Computed values

freestanding (110)-oriented monoclinic Hf0.5Zr0.5O2 (P21/c) thin film with a thickness of 3 cation layers, Hf and Zr in alternate planes, bare / r2SCAN+rVV10 (remark: not checked against measurements; it may have no barrier to the lower form; only metastable) / surface stress along the cell's 5.27 Å edge (positive if tensile) -0.20 N/m / surface stress perpendicular to the cell's 5.27 Å edge (positive if tensile) 4.47 N/m / magnitude of the shear surface stress along the cell's 5.27 Å edge 0.22 N/m